DFT results

When BaPdSi [P213] is calculated with DFT-r2SCAN, the Fermi-level DOS projected onto Ba 5d orbitals (per eV per Ba atom) is 0.22, the Fermi-level DOS projected onto Pd 4d orbitals (per eV per Pd atom) is 0.097 and the Fermi-level DOS projected onto Si 3p orbitals (per eV per Si atom) is 0.28. When Cu3 Hf1 Se4 [P-43m] is calculated with DFT-r2SCAN, the Fermi-level DOS projected onto Cu 3d orbitals (per eV per Cu atom) is 0.98, the Fermi-level DOS projected onto Hf 5d orbitals (per eV per Hf atom) is 0.48 and the Fermi-level DOS projected onto Se 4p orbitals (per eV per Se atom) is 1.01. When CuMnHfSe4 [Imma] is calculated with DFT-r2SCAN, the Fermi-level DOS projected onto Cu 3d orbitals (per eV per Cu atom) is 0.25, the Fermi-level DOS projected onto Mn 3d orbitals (per eV per Mn atom) is 0.35, the Fermi-level DOS projected onto Hf 5d orbitals (per eV per Hf atom) is 0.16 and the Fermi-level DOS projected onto Se 4p orbitals (per eV per Se atom) is 0.30. When Ag1 Au2 [I4_1/amd] is calculated with DFT-r2SCAN, the Fermi-level DOS projected onto Ag 4d orbitals (per eV per Ag atom) is 0.050 and the Fermi-level DOS projected onto Au 5d orbitals (per eV per Au atom) is 0.080. When Ga3 Sn1 Sr4 [Pmm2] is calculated with DFT-r2SCAN, the Fermi-level DOS projected onto Sr 4d orbitals (per eV per Sr atom) is 0.49, the Fermi-level DOS projected onto Ga 4s orbitals (per eV per Ga atom) is 0.017, the Fermi-level DOS projected onto Ga 4p orbitals (per eV per Ga atom) is 0.71, the Fermi-level DOS projected onto Sn 5s orbitals (per eV per Sn atom) is 0.012 and the Fermi-level DOS projected onto Sn 5p orbitals (per eV per Sn atom) is 0.23. When Fe1 Mo1 Nb6 [I4/mmm] is calculated with DFT-r2SCAN, the Fermi-level DOS projected onto Nb 4d orbitals (per eV per Nb atom) is 0.65, the Fermi-level DOS projected onto Mo 4d orbitals (per eV per Mo atom) is 0.52 and the Fermi-level DOS projected onto Fe 3d orbitals (per eV per Fe atom) is 0.61. We ran r²SCAN+rVV10 on AmOI [P4/nmm] and found that its Fermi-level DOS projected onto Am 6d orbitals (per eV per Am atom) is 0.035, its Fermi-level DOS projected onto Am 5f orbitals (per eV per Am atom) is 0.72, its Fermi-level DOS projected onto O 2p orbitals (per eV per O atom) is 0.10 and its Fermi-level DOS projected onto I 5p orbitals (per eV per I atom) is 0.037. We ran r²SCAN+rVV10 on Bi1 Co1 La4 Sb1 [Cmcm] and found that its Fermi-level DOS projected onto La 5d orbitals (per eV per La atom) is 0.95, its Fermi-level DOS projected onto La 4f orbitals (per eV per La atom) is 0.092, its Fermi-level DOS projected onto Co 3d orbitals (per eV per Co atom) is 0.24, its Fermi-level DOS projected onto Bi 6s orbitals (per eV per Bi atom) is 0.006, its Fermi-level DOS projected onto Bi 6p orbitals (per eV per Bi atom) is 0.10 and its Fermi-level DOS projected onto Sb 5s orbitals (per eV per Sb atom) is 0.006. When Sr2AgAs2 [C2/m] is calculated with r²SCAN+rVV10, the Fermi-level DOS projected onto Sr 4d orbitals (per eV per Sr atom) is 0.006, the Fermi-level DOS projected onto Ag 4d orbitals (per eV per Ag atom) is 0.004, the Fermi-level DOS projected onto As 4s orbitals (per eV per As atom) is 0.005 and the Fermi-level DOS projected onto As 4p orbitals (per eV per As atom) is 0.016. When Cr3 O16 P4 [Cccm] is calculated with r²SCAN+U+rVV10, the Fermi-level DOS projected onto Cr 3d orbitals (per eV per Cr atom) is 0.71, the Fermi-level DOS projected onto P 3p orbitals (per eV per P atom) is 0.010 and the Fermi-level DOS projected onto O 2p orbitals (per eV per O atom) is 0.30. We ran r²SCAN+U+rVV10 on Cl7 I1 V3 [P3m1] and found that its Fermi-level DOS projected onto V 3d orbitals (per eV per V atom) is 0.93, its Fermi-level DOS projected onto I 5p orbitals (per eV per I atom) is 0.004 and its Fermi-level DOS projected onto Cl 3p orbitals (per eV per Cl atom) is 0.076. We ran DFT-r2SCAN on As1 Mn1 Se1 [Pmn2_1] and found that its Fermi-level DOS projected onto Mn 3d orbitals (per eV per Mn atom) is 0.30, its Fermi-level DOS projected onto As 4s orbitals (per eV per As atom) is 0.014, its Fermi-level DOS projected onto As 4p orbitals (per eV per As atom) is 0.43 and its Fermi-level DOS projected onto Se 4p orbitals (per eV per Se atom) is 0.13.